Compound	Functional	Remark	Result
reaction SiH$_{3}$F* → SiH$_{2}$F* + H* on Ru/Si-terminated CsCl-type RuSi(110)	rev-vdW-DF2	this method missed its lab check; it probably has a faster way to split	reaction barrier measured from the adsorbed reactant 0.37 eV; transition-state energy relative to the gas-phase reactant -1.30 eV
H transfer from adsorbed SiH$_{3}$F to the Mo/Si-terminated tetragonal MoSi$_{2}$(110) surface to give SiH$_{2}$F* and H*	rev-vdW-DF2	this method missed its lab check; it probably has a faster way to split	reaction barrier measured from the adsorbed reactant 0.03 eV; transition-state energy relative to the gas-phase reactant -1.32 eV
the reaction Co(CH2CCH2)* → Co* + CH2CCH2* on Co(0001)	rev-vdW-DF2	this method missed its lab check; the program warned about an electronic state	reaction barrier measured from the adsorbed reactant 0.43 eV
reaction Al(CH3)(Cp)* → Al(CH3)* + (Cp)* on Al/Co-terminated CoAl(110)	RPBE//rev-vdW-DF2	may include the slab's own magnetism	reaction barrier measured from the adsorbed reactant 0.38 eV